Crystal & Symmetry & System & Theory & Remark & top zone-centre optical mode [cm^-1] \\
\hline
Cd$_{2}$SeTe$_{3}$Zn$_{2}$ & C2, No. 5 & - & PET-OMAD-S+D3(BJ) (machine-learned potential) & without LO-TO splitting & 218 \\
HfO$_{4}$Zr & P$\bar{4}$m2, No. 115 & +2% (001) biaxial strain & SevenNet-0+D3(BJ) (machine-learned potential) & without LO-TO splitting & 623 \\
Mn3Ni3AsP2 & P-62m & - & PET-OMat-S (machine-learned potential) & not the ground state; without LO-TO splitting & 383 \\
Co$_{3}$Ni$_{2}$Si$_{10}$ & Immm, No. 71 & - & SevenNet-l3i5 (machine-learned potential) & without LO-TO splitting & 424 \\
LaIrGe3 & I4mm & at 6 GPa & r2SCAN meta-GGA & without LO-TO splitting & 271 \\
NaAgClI & P4/mmm & - & PET-MAD-S 1.6 (machine-learned potential) & without LO-TO splitting & 189 \\
delta-NW & P$\bar{6}$m2, No. 187 & +1% (0001) biaxial strain & DFT (PBEsol) & without LO-TO splitting & 480 \\
B$_{2}$Co$_{3}$Pd & Fmm2, No. 42 & - & PET-OMat-S (machine-learned potential) & without LO-TO splitting & 493 \\